Computed values

We ran r²SCAN-D4//ωB97X-D3(BJ) on the gas-phase formation of MoClI3 and SiCl3I from MoI4 and SiCl4 via ligand exchange (remark: not checked against measurements) and found that its reaction enthalpy at 298 K is 27.4 kJ/mol.
When the gas-phase reaction Zr(N(CH3)2)4 + C6H5OH → Zr(OC6H5)(N(CH3)2)3 + HN(CH3)2 (second reactant: a molecular model of a phenolic hydroxyl; surface modeled: an oxidised carbon mask, or a resist) is calculated with r²SCAN-D4//ωB97X-D3(BJ) (remark: not checked against measurements), the reaction enthalpy at 298 K is -81.7 kJ/mol.
We ran PW6B95-D3(BJ)//ωB97X-D3(BJ) on the gas-phase ligand-transfer reaction leading from VCl4 + Al(N(CH3)2)3 to V(N(CH3)2)Cl3 + Al(N(CH3)2)2Cl (remark: not checked against measurements) and found that its reaction enthalpy at 298 K is -95.3 kJ/mol.
When the gas-phase protolysis Ti(CH3)2Cp2 + HI → Ti(CH3)2CpI + CpH is calculated with PBE0-D3(BJ)//ωB97X-D3(BJ) (remark: the same calculation in ωB97M-V missed its lab check on transition metals' reaction enthalpies), the reaction enthalpy at 298 K is -17.9 kJ/mol.
When the gas-phase insertion reaction of SiCl2 with Ta(CH3)3Cl2 giving Ta(SiCl2CH3)(CH3)2Cl2 is calculated with CCSD(T)//ωB97X-D3(BJ) (remark: the same calculation in ωB97M-V missed its lab check on transition metals' reaction enthalpies), the reaction enthalpy at 298 K is -166.4 kJ/mol.
When the gas-phase oxidative addition RhCp + HF → RhHCpF is calculated with r²SCAN-D4//ωB97X-D3(BJ) (remark: the same calculation in ωB97M-V missed its lab check on transition metals' reaction enthalpies), the reaction enthalpy at 298 K is -157.6 kJ/mol.
We ran ωB97M-V//ωB97X-D3(BJ) on SiHCl2OCH3 + CH3OH → SiCl2(OCH3)2 + H2 (gas-phase protonolysis) and found that its reaction enthalpy at 298 K is -107.1 kJ/mol, its Gibbs energy of reaction at 100 °C and 1 bar is -86.9 kJ/mol, its Gibbs energy of reaction at 200 °C and 1 bar is -81.4 kJ/mol, its Gibbs energy of reaction at 300 °C and 1 bar is -76.2 kJ/mol and its Gibbs energy of reaction at 400 °C and 1 bar is -71.1 kJ/mol.
We ran r²SCAN-D4//ωB97X-D3(BJ) on the gas-phase insertion reaction of SiF2 with IrCl(CO)3 giving Ir(SiClF2)(CO)3 (remark: the same calculation in ωB97M-V missed its lab check on transition metals' reaction enthalpies) and found that its reaction enthalpy at 298 K is -232.0 kJ/mol.
We ran rev-vdW-DF2//PBE0-D3(BJ) on the gas-phase reaction cyclo[CH2CH2CHCHCHCHCHCH] → cyclo[CH2CHCHCHCHCHCHCH] + H and found that its reaction enthalpy at 298 K is 232.0 kJ/mol.
When the bimolecular gas-phase abstraction step Br + SiH(CH3)3 → SiH(CH2)(CH3)2 + HBr is calculated with ωB97M-V//ωB97X-D3(BJ), the reaction enthalpy at 298 K is 65.9 kJ/mol, the Gibbs energy of reaction at 100 °C and 1 bar is 50.4 kJ/mol, the Gibbs energy of reaction at 200 °C and 1 bar is 46.3 kJ/mol, the Gibbs energy of reaction at 300 °C and 1 bar is 42.1 kJ/mol and the Gibbs energy of reaction at 400 °C and 1 bar is 37.9 kJ/mol.
We ran PBE0-D3(BJ)//ωB97X-D3(BJ) on SiH(N(CH3)2)3(g) + SiH2Cl2(g) → SiHCl(N(CH3)2)2(g) + SiH2ClN(CH3)2(g) (remark: not checked against measurements) and found that its reaction enthalpy at 298 K is -22.8 kJ/mol.
When Nb(CH3)3Cl2 + N2H4 → Nb(NH2NH)(CH3)2Cl2 + CH4 (gas-phase protonolysis) is calculated with PW6B95-D3(BJ)//ωB97X-D3(BJ) (remark: the same calculation in ωB97M-V missed its lab check on transition metals' reaction enthalpies), the reaction enthalpy at 298 K is -163.2 kJ/mol.
When the gas-phase protolysis SiHCl2NH2 + NH3 → SiCl2(NH2)2 + H2 is calculated with r²SCAN-D4//ωB97X-D3(BJ), the reaction enthalpy at 298 K is -72.3 kJ/mol.
When the gas-phase protolysis Ti(CH3)2Cp2 + N2H4 → Ti(NH2NH)(CH3)2Cp + CpH is calculated with r²SCAN-D4//ωB97X-D3(BJ) (remark: the same calculation in ωB97M-V missed its lab check on transition metals' reaction enthalpies), the reaction enthalpy at 298 K is 21.0 kJ/mol.
When the gas-phase protolysis Ta((CH3)3CN)(N(CH3)2)3 + HI → Ta((CH3)3CN)(N(CH3)2)2I + HN(CH3)2 is calculated with r²SCAN-D4//ωB97X-D3(BJ) (remark: the same calculation in ωB97M-V missed its lab check on transition metals' reaction enthalpies), the reaction enthalpy at 298 K is -89.5 kJ/mol.
We ran r²SCAN-D4//ωB97X-D3(BJ) on the gas-phase formation of MoO2ClF and TiCl3F from MoO2F2 and TiCl4 via ligand exchange (remark: not checked against measurements) and found that its reaction enthalpy at 298 K is -23.5 kJ/mol.